Calculated properties

compound	symmetry	case	theory	average surface formation energy [J m⁻²]	directionally averaged mean tensile surface stress f [N/m]
W7Ta (110)	Im-3m, #229	terminated by 4 W, with TaW3 beneath and, on the other side, TaW3-terminated, with 4 W beneath	r²SCAN	3.47	4.7